First-principles data

| formula | space group | system | experimental value | method | remark | result |
|---|---|---|---|---|---|---|
| V₃Mn(110) surface | Fm3̄m | 4.1 Å film | - | BLYP | - | computed band gap 0.00 eV |
| CsMnVCl₆(112̄0) surface | P312 | 9.5 Å film | - | r2SCAN+rVV10 | - | largest spin moment on one atom 4.567 μB |
| Ta₅Cr(010) surface | Cmmm | 13.6 Å film | - | WC | - | density of states within about 0.2 eV of the Fermi level 1.250 states/eV per atom |
| Cd₄Hg₄Se₂TeS₅ | Cm | - | - | Stillinger-Weber (force field) | - | transverse speed of sound in a polycrystal 2.048 km/s; elastic Debye temperature 227.7 K |
| Fe₂ZnAl(100) surface | I4̄m2 | 5.4 Å film | - | DFT (PBEsol) | doubtful | spin polarisation near the Fermi level -46.76 % |
| RbAgC₂ | P4/mmm | - | - | DFT (PBEsol) | - | computed widest gap near the Fermi level 2.455 eV; computed gap between filled and empty levels 2.455 eV |
| BaCuSi | P213 | (001) surface, 9.8 Å film | - | r2SCAN+SOC | - | density of states within about 0.2 eV of the Fermi level 0.567 states/eV per atom |
| CaCuPtO₄ | Imma | neutral Pt vacancy (V_Pt), 28-atom cell, from the pure elements | - | WC | doubtful: it includes the strain energy of another functional's geometry | formation energy 3.35 eV |
| TaSn₂S₂Se₄ | P3m1 | N-for-S substitution (N_S) (next to 3 Ta), 1 in 8 | - | rev-vdW-DF2 | - | substitution energy 0.60 eV |
| Cs₃CoCl₅ | I4/mcm | neutral interstitial Li (Liᵢ), 36-atom cell | - | r2SCAN meta-GGA | - | largest shift of a host atom 0.807 Å |
| BaPd₂Sb₂ | P4/nmm | Bi-for-Sb substitution (Bi_Sb) (4-fold site), 1 in 12 | - | r2SCAN+SOC | doubtful: it includes the strain energy of another functional's geometry | substitution energy 0.40 eV |
| LaCu4Al8 | C2/m | Cd substituting for Al (14-fold site), 1 in 16 | - | DFT-LDA | - | density of states within about 0.4 eV of the Fermi level 0.285 states/eV per atom |
| Sc₃S₄ | I4/mmm | neutral Sc vacancy (V_Sc) (site 2 of 2), 35-atom cell | - | WC | - | density of states within about 0.4 eV of the Fermi level 0.176 states/eV per atom |
| Sr₆RhSb₂ | - | thin (101̄0)-oriented layer, about 8 Å thick (on the ordered crystal's own axes), with Ba for the outermost Sr | - | HSE06 hybrid DFT | - | work function 2.16 eV |
| orthorhombic perovskite SrSnO₃ | Pnma | Ba-for-Sr substitution (Ba_Sr), 1 in 8 | - | BLYP | doubtful: it includes the strain energy of another functional's geometry | substitution energy 0.48 eV |
| m-LaNbO₄ | - | In-for-Nb substitution (In_Nb), 1 in 4 | - | r2SCAN50 | - | computed gap between filled and empty levels 6.174 eV; net spin moment of the cell 2 μB; largest spin moment on one atom 0.886 μB |
| cotunnite HfO2 | Pnma | - | HfO2 (phase not stated): refractive index 1.95 (infrared) | r2SCAN meta-GGA | - | onset of strong absorption (10 per μm) 5.700 eV; reflectance at 589 nm 15.80 %; refractive index at 589 nm 2.319; extinction coefficient at 589 nm 0.000; refractive index at 193 nm 3.260; extinction coefficient at 193 nm 0.542 |
| PdNiSn₂ | P3̄m1 | - | - | HSE06 hybrid DFT | - | computed band gap 0.00 eV |
| Ca₂CrNbO₆(010) surface | P2₁/c | 11.0 Å film | - | HSE12 | not the ground state | net magnetic moment 0.30 μB per atom |
| MnPSe₄ | C2/m | 2D sheet, 2 layers | - | rVV10 | - | net magnetic moment 0.37 μB per atom |
| CuGeO₃ | C2/m | 2D sheet, 1 layer | - | DFT-LDA | not the ground state | largest spin moment on one atom 0.590 μB |
| Mg8Bi | I4/mmm | - | - | DFT (PBEsol) | - | density of states within about 0.4 eV of the Fermi level 0.406 states/eV per atom |
| Ru2PtGa3 | - | (010) film, about 13 Å thick ({110} on the underlying cubic axes), with Fe for the outermost Ru | - | rMS-RPBEl | - | net magnetic moment 0.36 μB per atom |
| Hf8AlGa3N4 | R-3m | - | - | PET-OMat-S (machine-learned potential) | - | volume 15.7 Å³ per atom |